Compound & Space group & Theory & Calculated band gap [eV] & expt. \\
\hline
HfSi2 & P6222 & HSE06 & 0.00 & HfSi2 (Cmcm): band gap = 0 eV (metallic, no gap) \\